Simulation summary

[r²SCAN+U] Ba8V7O22(20-1) surface [C2/m], terminated by 2 O (out of BaO2), with BaO, VO, Ba (out of BaO2) and O beneath: specific surface energy = 0.98 J/m²
[r²SCAN] Na2CuF4 [P21/c], (010) surface, ending in F over Na: specific surface energy = 0.56 J/m²
[r²SCAN] CoAs [Pnma], (011) surface, ending in As over Co: specific surface energy = 1.03 J/m²
[r²SCAN+rVV10] Sn4As3(10-11) surface [R-3m], As-terminated, with Sn, Sn, As and Sn beneath: specific surface energy = 0.64 J/m²
[r²SCAN] Ca2RhCuIn [Imm2], (110) surface, ending in half a plane of In over Ca: specific surface energy = 1.02 J/m²
[r²SCAN] Gd2B4O9(100) surface [P-1], terminated by a half-occupied layer of B, with O beneath: specific surface energy = 0.89 J/m²
[r²SCAN] Ca5Pt4Au [P4/mmm], (110) surface, ending in Ca5Pt4Au over Ca5Pt4Au: specific surface energy = 0.84 J/m²
[r²SCAN] π-Mg3FeAl9Si5(10-10) surface, Mg-terminated, with Al beneath: specific surface energy = 1.00 J/m²